First-principles data

When Na1 Pt7 Zn4 [No. 139] is calculated with r²SCAN, the net moment is 0.00 μB/atom.

We ran r2SCAN+rVV10 on Ho1 Li1 S2 [No. 166] (remark: 4f moments left out) and found that its net moment is 0.00 μB/atom.

We ran r²SCAN on B4 Lu1 W4 [No. 71] and found that its net moment is 0.00 μB/atom.

When Ho1 Ir1 Os1 Ta1 [No. 216] is calculated with PBE (remark: 4f moments left out), the net moment is 0.00 μB/atom.

We ran r²SCAN on B4 Gd1 Nb1 [No. 191] and found that its net moment is 1.17 μB/atom.

When LiCuAuSi [F-43m] is calculated with r²SCAN, the net moment is 0.00 μB/atom.

We ran r2SCAN+rVV10 on F3 Sb1 [No. 160] and found that its net moment is 0.00 μB/atom.

We ran r2SCAN+rVV10 on Ge4 Sn1 Te5 [No. 87] and found that its net moment is 0.00 μB/atom.

We ran r²SCAN on Be1 Na2 O12 Si5 [No. 20] and found that its net moment is 0.00 μB/atom.

When Fe1 K2 O3 [No. 60] is calculated with r2SCAN+U, the net moment is 0.00 μB/atom.

When Na3P [Fm-3m] is calculated with r2SCAN+rVV10, the net moment is 0.00 μB/atom.

We ran r2SCAN+U on Ba1 Fe3 K1 Mn1 O7 [No. 173] and found that its net moment is 0.00 μB/atom.

When Ag1 Hg1 S1 Sb1 Se2 [No. 36] is calculated with r2SCAN+rVV10, the net moment is 0.00 μB/atom.

When O12 Re3 Ru1 [No. 150] is calculated with r²SCAN, the net moment is 0.00 μB/atom.

When KSrCl3 [R-3] is calculated with r2SCAN+rVV10, the net moment is 0.00 μB/atom.

We ran r2SCAN+rVV10 on Br1 Cl2 Cs1 Sr1 [No. 132] and found that its net moment is 0.00 μB/atom.